- Ca₂TiVO₆ [P2₁/c]: r2SCAN+U shear modulus G 105 GPa, elastic modulus (E) 264 GPa